1. rhombohedral zirconium titanium sulfide (ZrTi3S8) (R-3m): DFT (LDA) max. Γ phonon freq. (computed cell) 378.7 cm^-1
2. trigonal hafnium titanium platinum sulfide (HfTiPtS6) (P3m1): rVV10 ΔH_f -1.2 eV/atom
3. tetragonal Nb-Au compound Nb2Au (P4/nmm): DFT (LDA) electronic density of states near the Fermi level (within about 0.2 eV) 0.835 states/eV per atom
4. hexagonal Mg-Zn-Sn compound MgZnSn (P63/mmc): DFT-PBEsol B_0 57 GPa
5. TiRu2In (Fm-3m): DFT-PBEsol lowest optical-branch frequency at the BZ center (negative for an imaginary mode) 161.2 cm^-1, λ 0.556, electron MFP at 300 K 3.278 nm
6. BC8 Si, (110) plane strained biaxially by +1.5%: optPBE-vdW strain energy E_s 4.787 meV atom⁻¹, mean in-plane stress (negative in compression) 2.749 GPa
7. monoclinic gallium selenide (GaSe) (Cm): evGW0@r2SCAN calculated bandgap energy 1.7 eV [experimental value: GaSe (phase not stated): band gap 2.13 eV]
8. rhombohedral lead scandium ruthenium oxide (PbSc2RuO6) (R3): HISS calculated bandgap energy 2.3 eV
9. ZrNbVN3 (P-3m1): vdW-DF electronic density of states near the Fermi level (within about 0.4 eV) 0.388 states/eV per atom
10. tetragonal Cs5AuO2Se (P4/mmm): HLE16 orientationally averaged electronic relative permittivity ε_r,∞ 2.866, zero-frequency electronic refractive index (directional average) 1.693
11. orthorhombic Nb-Pt compound NbPt2 (Immm), +1% axial strain in the [010] direction: HISS lowest optical-branch frequency at the BZ center (negative for an imaginary mode) 108.7 cm^-1
12. hexagonal tantalum silicide (TaSi) (P-6m2): DFT-r2SCAN electronic density of states near the Fermi level (within about 0.2 eV) 0.371 states/eV per atom, average Fermi velocity 7.078 10⁵ m/s